Simulation summary

amorphous Al2O3 with 7.2 OH per nm², surface O atom (bonded to H and Al, and to B of the adsorbate; 0.5 Å below the adsorbate-free surface's top heavy atom) beside reacted B2H6 (rearranged), coverage 0.90 per nm²
functional: r2SCAN on r2SCAN+rVV10 geometries
remark: one small patch, and a learned potential made the glass; the surface is metastable, as it has a lower form; other products may be lower
ground-state partial charge on O from Bader analysis: -1.48 e
O Bader charge (core-hole state, incl. hole charge): -0.91 e

reaction Ru(Me-amd)(CO)* → Ru(CO)* + Me-amd* on Ru(0001), Me-amd: N,N'-dimethylacetamidinate
functional: r2SCAN+rVV10//rev-vdW-DF2
remark: this method puts whole depositions too far uphill
energy of reaction with all species adsorbed separately: 0.22 eV

clean Cu(111), reaction C4H10O3P* → C4H9* + HO3P* at a full inhibitor layer of butylphosphonic acid (bound by BuPO3H2 → PC4H10O3* + ½ H2; 5.4 per nm²), A = 1.48 nm² per cell
functional: transition-state theory on optB88-vdW//r2SCAN+rVV10
remark: r2SCAN+rVV10 missed its lab check on layers' densities and losses; a higher saddle may lie on the way; a surface atom is also pulled from its site; other bonds change too; with estimated vibrations
250 °C rate constant in the forward direction, as log10(k/s⁻¹): -11.5

the gas-phase dissociative electron attachment e⁻ + MoCp(OH)2 → Mo(OH)2 + Cp⁻
functional: PBE0-D3(BJ)//ωB97X-D3(BJ)
remark: not checked against measurements; a ground state's spin is unsure
thermodynamic threshold energy at 0 K: 1.64 eV

InGaZnO4 (amorphous), O atom (bonded to 2 In, 1 Ga and 1 Zn; 2.49 Å from the defect) at interstitial H (charge +1; as a hydroxyl; nearest metals Ga at 2.5 Å, In at 2.6 Å, In at 2.8 Å, Zn at 2.8 Å and Ga at 2.8 Å)
functional: LAK on r2SCAN geometries
remark: such values missed their lab check; a learned potential made the glass; the sign means little, as η is near 1
C_Q(¹⁷O): 2.71 MHz

formation of adsorbed Cp and SiI3 from adsorbed cyclo[CH(SiI3)CHCHCHCH] on silicon-terminated C49-TiSi2(021) (axis convention a < c < b)
functional: harmonic transition-state theory on rev-vdW-DF2
remark: this method missed its lab check on barriers; the surface itself rearranges; an adsorbate has partly split
log10 of the reverse reaction rate per site in s⁻¹ at unit coverages and 300 °C: -0.3

(21-32) TB in hcp-Ti
functional: r²SCAN
minimum Ti-Ti distance: 2.55 Å

a-SiOCN containing 11 at.% H (Si40O40N18C10H14 cell), one Ar atom
functional: transition-state theory on r2SCAN+rVV10
remark: not checked against measurements; the glass is a bond-switching model; uncertain by an order of magnitude or more; a real film may be far more permeable
dilute-gas permeability at 200 °C (log10 of the value in mol/(m s Pa), median of 5 cells): -25.5
dilute-gas permeability at 400 °C (log10 of the value in mol/(m s Pa), median of 5 cells): -22.1

TiI4 adsorbate on a hydroxylated monoclinic HfO2(-111) surface with terminal and bridging OH coverages of 2.3 and 2.3 per nm², respectively, adsorbed as the whole molecule, 0.76 per square nanometre
functional: rev-vdW-DF2//r2SCAN+rVV10
remark: not checked against measurements; a bond of the surface opens
E_ads (negative for stable adsorption): -2.02 eV

CH3CHCHN(CH3)CH3(ads) → N(CH3)2(ads) + CH3CHCH(ads) on mixed-terminated (Ni/Si) NiSi(111)
functional: harmonic transition-state theory on RPBE//rev-vdW-DF2
decadic logarithm of the forward rate coefficient in s⁻¹ at 200 °C: 6.2
decadic logarithm of the forward rate coefficient in s⁻¹ at 300 °C: 7.6
decadic logarithm of the forward rate coefficient in s⁻¹ at 400 °C: 8.6
log10 of the reverse reaction rate per site in s⁻¹ at unit coverages and 300 °C: -6.3
log10 of the reactive uptake coefficient per gas-surface collision at T = 300 °C: -9.0

RhCl(CO) + SiH2Cl2 → Rh(SiH2Cl)Cl2(CO) (gas phase, oxidative addition)
functional: ωB97M-V//ωB97X-D3(BJ)
remark: this method missed its lab check on transition metals' reaction enthalpies
ΔH_r(T = 298 K): -64.4 kJ mol⁻¹
reaction free energy ΔG at 100 °C and 1 bar: -3.6 kJ mol⁻¹
reaction free energy ΔG at 200 °C and 1 bar: 13.4 kJ mol⁻¹
reaction free energy ΔG at 300 °C and 1 bar: 30.4 kJ mol⁻¹
reaction free energy ΔG at 400 °C and 1 bar: 47.3 kJ mol⁻¹

pair of neutral Be atoms in vacuum, lowest electronic state identified
functional: scalar-relativistic r2SCAN
HOMO eigenvalue at an interatomic distance of 1.2 Å: -4.99 eV
HOMO eigenvalue at an interatomic distance of 1.3 Å: -4.54 eV
HOMO eigenvalue at an interatomic distance of 1.4 Å: -4.27 eV
HOMO eigenvalue at an interatomic distance of 1.5 Å: -4.61 eV
HOMO eigenvalue at an interatomic distance of 1.6 Å: -4.39 eV
HOMO eigenvalue at an interatomic distance of 1.8 Å: -4.07 eV